Simulation summary

MgHg2ZnO4 in Pmmm by MACE-MPA-0 (machine-learned potential) (remark: without LO-TO splitting) → maximum zone-center phonon frequency (no LO-TO splitting) 448 cm⁻¹
Ge3 Si7 Sn2 in P3m1, No. 156 by rSCAN → E_f 0.12 eV atom⁻¹